DFT results

HSE06 hybrid DFT gives monoclinic Ba-Rh-Zn compound BaRh₂Zn in C2/m a volume of 23.5 Å³/atom. PET-OMat-S (machine-learned potential) predicts that tetragonal Ti-Ir-Cu compound TiIr₂Cu in I4/mmm has a volume of 14.1 Å³/atom. r2SCAN meta-GGA gives monoclinic Mg₃HfZrTiN₆ in C2 a volume of 10.8 Å³/atom. HSE06 hybrid DFT gives tetragonal yttrium osmium silicide (YOs₂Si₂) in I4/mmm a volume of 16.6 Å³/atom.